Simulation summary

Compound; Symmetry; Theory; Remark; Formation energy [eV/atom]; measured
ZnGeAs₂; R3m, No. 160; hybrid DFT (HSE06); doubtful: it includes the strain energy of another functional's geometry; -0.16; ZnGeAs2 (I-42d): formation enthalpy = -73.2 kJ/mol
Na₄RaP₂ (sodium radium phosphide); R-3m, No. 166; DFT (r2SCAN); -; -0.63; -
TiV₂C₂ (titanium vanadium carbide); R-3m, No. 166; PET-OMAD-S (machine-learned potential); -; -0.70; -
Hf₂Se₄BrCl₃; P1, No. 1; r²SCAN+D3(BJ); -; -1.48; -
SrAg2Se2; I4/mmm; PET-OMAD-S+D3(BJ) (machine-learned potential); -; -0.82; -
Mg2Ta2Ti; I4/mmm; DFT (r2SCAN); -; 0.17; -
Ta-Ru-Ni compound TaRuNi₄; F-43m, No. 216; hybrid DFT (HSE06); doubtful; -0.17; -
W-Ru-Pt compound W₂Ru₃Pt₃; P-6m2, No. 187; hybrid DFT (HSE06); -; -0.21; -
In-Al-Sn compound InAl₂Sn; Fm-3m, No. 225; LAK; -; 0.40; -
SnHg₂ZnTe₄ (tin mercury zinc telluride); Pmm2, No. 25; hybrid DFT (HSE06); -; -0.26; -
NbSO; Pm, No. 6; TM; doubtful: it includes the strain energy of another functional's geometry; -1.74; -
CaNi₂As₂ (calcium nickel arsenide); I4/mmm, No. 139; DFT (LDA); doubtful: it includes the strain energy of another functional's geometry; -0.73; -
V₂WSi₂ (vanadium tungsten silicide); P4/mbm, No. 127; optB86b-vdW; -; -0.36; -
Mo-Cu compound MoCu₂; I4/mmm, No. 139; BEEF-vdW; -; 0.19; -
Ga₃InBAs₅; R3m, No. 160; DFT-PBEsol; -; -0.07; -
Li₃SbSe₃S; Cm, No. 8; PET-MAD-S 1.6 (machine-learned potential); -; -0.92; -
CaSnTe₂ (calcium tin telluride); R-3m, No. 166; hybrid DFT (HSE06); -; -1.01; -
ScSeCl; F-43m, No. 216; RPA@r²SCAN; -; -1.80; -
GaSc₂In₃N₆ (gallium scandium indium nitride); P3m1, No. 156; DFT (LDA); doubtful: it includes the strain energy of another functional's geometry; -0.79; -
SnGeSb2S5; R3m; r²SCAN+rVV10; -; -0.31; -
Ge₄S₅O₃; P1, No. 1; DFT (r2SCAN); -; -0.82; -
Li-Mo-Os-Al compound LiMoOsAl; F-43m, No. 216; DFT-PBEsol; -; -0.27; -
TlZnAsSe; R3m, No. 160; DFT-PBEsol; -; -0.18; -
Y₂In₂S (yttrium indium sulfide); R-3m, No. 166; DFT (r2SCAN); -; -1.09; -